compound & space group & system & theory & defect formation energy [eV] \\
\hline
ZrVSi & P4/nmm, No. 129 & neutral vacancy on the vanadium sublattice ($\mathrm{v_{V}}$), V-rich conditions & r²SCAN & 3.01 \\